crystal  space group  case  method  remark  substitution energy [eV]
ScRh4  C2/m, #12  lanthanum-for-scandium substitution (LaSc), 1 in every 6 substituted  hybrid DFT (HSE06)  doubtful: it includes the strain energy of another functional's geometry  1.73
InGa3Te4  P63mc  Sn substituting for Ga (site 1 of 3), 1 in 18  vdW-DF3-opt1  doubtful: it includes the strain energy of another functional's geometry  0.81